{"formula": "Sr2CaPBi", "sg": "P4/mmm", "xc": "TM", "volume [Å³ per atom]": 35.3}
{"formula": "alpha-V2O5", "case": "+1.5% shear strain between [001] and [010]", "xc": "r²SCAN", "average distance from each atom to its closest neighbor [Å]": 1.697, "shortest V–neighbor distance in the first coordination shell [Å]": 1.590, "first-shell V bond distance (max.) [Å]": 2.034}